{"compound": "RuCoNiAl3", "space_group": "P4mm", "method": "HSE03", "calculated bandgap [eV]": 0.00}
{"compound": "BaZnOTe", "space_group": "P63mc", "method": "PBEsol", "bulk modulus [GPa]": 48}
{"compound": "HgSb2S2Cl2", "space_group": "C2/m", "method": "rSCAN", "me* [m_0]": 0.27}
{"compound": "Cu2In2Sn", "space_group": "P-3m1", "system": "on the lattice of Rh2In2Sn", "method": "rSCAN", "calculated bandgap [eV]": 0.00}
{"compound": "monoclinic Hg8S6TeSe", "space_group": "No. 6", "method": "r²SCAN+D3(BJ)-ATM", "average volume per atom [Å^3/atom]": 27.2}
{"compound": "tetragonal intermetallic ZrAuAl2", "space_group": "No. 123", "system": "on the lattice of ZrAuGa2", "method": "LDA", "calculated bandgap [eV]": 0.00}
{"compound": "NiZnAs", "space_group": "F-43m", "method": "r²SCAN", "average volume per atom [Å^3/atom]": 14.7}
{"compound": "orthorhombic intermetallic ScNi4Al", "space_group": "No. 65", "method": "r²SCAN", "average volume per atom [Å^3/atom]": 13.0}
{"compound": "monoclinic Al4N3P", "space_group": "No. 8", "method": "PBEsol+D3(BJ)", "remark": "doubtful: the gap is so narrow that the bands may be inverted", "me* [m_0]": 0.26}
{"compound": "hexagonal ZrMoN2 (zirconium molybdenum nitride)", "space_group": "No. 174", "method": "PET-OMAD-S (machine-learned potential)", "remark": "without LO-TO splitting", "top zone-centre optical mode [cm-1]": 687}
{"compound": "tetragonal intermetallic SrPtZn", "space_group": "No. 129", "method": "PET-MAD-S 1.6 (machine-learned potential)", "arithmetic mean of the Voigt and Reuss shear moduli [GPa]": 24.07, "Hill-averaged Young's modulus [GPa]": 63.14, "elastic stiffness c11 [GPa]": 92.24, "elastic stiffness c12 [GPa]": 29.88, "elastic stiffness c13 [GPa]": 47.86, "elastic stiffness c33 [GPa]": 68.13}
{"compound": "hexagonal Ti2Ge (titanium germanide)", "space_group": "No. 194", "method": "HSE06", "remark": "without LO-TO splitting", "top zone-centre optical mode [cm-1]": 324}